Computed values

| Formula | Space group | System | Method | Remark | Result | observed |
|---|---|---|---|---|---|---|
| antifluorite Li2S | - | +2.4% biaxial strain in the (111) plane, other dimensions held | GGA-PBE | - | orientationally averaged effective hole mass (harmonic average) 0.749 mₑ | - |
| zinc-blende InP | F-43m | - | rSCAN | - | orientationally averaged effective hole mass (harmonic average) 0.165 mₑ | hole mass 0.6 m_e (300 K) |
| ordered Mg0.5Zn0.5O | P4/mmm | +1.2% biaxial strain in the (001) plane | GGA-PBEsol | - | orientationally averaged effective hole mass (harmonic average) 0.742 mₑ; shear modulus (VRH average) 91.57 GPa; aggregate Young's modulus Y (VRH) 231.4 GPa; second-order elastic constant C11 281.5 GPa; second-order elastic constant C12 66.92 GPa | - |
| zinc-blende CdTe | - | -0.5% biaxial strain in the (001) plane | GLLB-SC | - | orientationally averaged effective hole mass (harmonic average) 0.198 mₑ | unstrained CdTe (zincblende, F-43m): hole mass 0.66 m_e (77 K) |
| Al2PSb | P-4m2 | - | GGA-PBEsol | - | orientationally averaged effective hole mass (harmonic average) 0.234 mₑ | - |
| KNa2CuO2 | I4mm | at 12 GPa | r²SCAN | doubtful | orientationally averaged effective hole mass (harmonic average) 2.278 mₑ | - |
| Ga2AlP2As | Cm | - | vdW-DF | - | orientationally averaged effective hole mass (harmonic average) 0.204 mₑ | - |
| wurtzite CdS | - | at 3 GPa | GGA-PBEsol | - | orientationally averaged effective hole mass (harmonic average) 0.327 mₑ; shear modulus (VRH average) 14.58 GPa; aggregate Young's modulus Y (VRH) 41.06 GPa; second-order elastic constant C11 94.97 GPa; second-order elastic constant C12 67.82 GPa | CdS (P63mc) at ambient pressure: hole mass 0.81 m_e (300 K), Young's modulus 45 GPa, C11 85.6 GPa; CdS (hexagonal, P63mc) at ambient pressure: shear modulus 15 GPa (293 K, polycrystal average from single-crystal data); CdS (wurtzite, P63mc) at ambient pressure: C12 53.3 GPa |